At the r2SCAN+D3(BJ)-ATM level, Rb2TeSeS4 in No. 1 (-2.4% uniaxial strain parallel to [001]) shows a me* of 0.91 m₀.
According to PBEsol+DMFT, VSi2C3 in No. 36 has a largest long-lived d-shell local moment in the paramagnetic state of 0.498 μB, a largest instantaneous d-shell magnetic moment of 1.779 μB and a m*/m_band of 1.437.
At the WC level, TiAu2Zn in No. 123 shows a DOS within ~0.2 eV of EF of 0.657 states/eV per atom, a mean Fermi speed of 5.010 10⁵ m/s, a spin polarisation of the electronic states near the Fermi level of 16.53 % and a maximum atom-resolved spin moment of 0.557 μB.
At the WC level, AuPd2CuSn2 in No. 156 shows a computed VBM–CBM gap of 0.0 eV.
According to PBEsol, Sc2CuO4 in I4/mmm has a theoretical density of 4.939 g/cm^3, a mean nearest-neighbor separation of 1.994 Å, an a of 3.684 Å, a lattice parameter c of 10.77 Å and a mean Sc-site bond distance (CN = 8) of 2.297 Å.
According to HSE06, Cd2LaAuTe4 in P2/m has a DOS within ~0.2 eV of EF of 0.065 states/eV per atom.
According to PBEsol, Ba2SrZr3O9 in No. 35 has a computed direct band gap of 3.411 eV.
According to PBEsol, HgBe3S3Te in No. 156 has a V/N of 19 Å³/atom.
At the HSE06 level, Ca2ZrO4 in No. 139 (constrained to the Ca2MoO4 lattice) shows a computed direct band gap of 5.401 eV.
At the rSCAN level, ordered PtGe0.5Si0.5 in No. 129 shows a DOS within ~0.2 eV of EF of 0.185 states/eV per atom.
According to HSE06, In3Y4BN8 in P3m1 (at 2.5 GPa) has a computed direct band gap of 1.123 eV.
At the r²SCAN level, Mo6Al7 in No. 166 (-2% uniaxial strain parallel to [0001]) shows an a of 5.048 Å, a lattice parameter c of 25.89 Å, a theoretical density of 6.667 g/cm^3, a mean nearest-neighbor separation of 2.528 Å, a smallest first-neighbour distance of molybdenum of 2.446 Å and a longest center-to-vertex distance in the Mo coordination polyhedron of 3.163 Å.